First-principles data

Calculations on the (Cu(i) + C(O)) complex in alpha-quartz silica (No. 154) (charge +1, spin 1, about C1 symmetry, nucleus: O with 2 Si at 1.65 to 1.66 Å and 1 Cu at 2.11 Å, 3.56 Å from the atom with the most spin) with DD-PBE0 on HSE06 geometries (remark: the ground state is unsure) yield a ¹⁷O isotropic hyperfine coupling constant of -3.54 MHz, an electron–nuclear dipolar coupling constant T for ¹⁷O (A∥ = A_iso + 2T) of -1.26 MHz and a site spin magnetisation (Voronoi-cell integration) of 0.013 electrons. Calculations on the (H(i) + H(i)) complex in A-lanthanum oxide (charge -1, spin 1/2, about C2 symmetry, nucleus: O with 4 La at 2.36 to 2.45 Å and 1 H at 2.46 Å, 2.46 Å from the atom with the most spin, mean of 2 alike) with DD-PBE0 on HSE06 geometries (remark: this charge is never the stable one) yield a ¹⁷O isotropic hyperfine coupling constant of -11.7 MHz, an electron–nuclear dipolar coupling constant T for ¹⁷O (A∥ = A_iso + 2T) of -9.73 MHz, a ¹⁷O quadrupole coupling constant of -0.55 MHz and a site spin magnetisation (Voronoi-cell integration) of 0.054 electrons.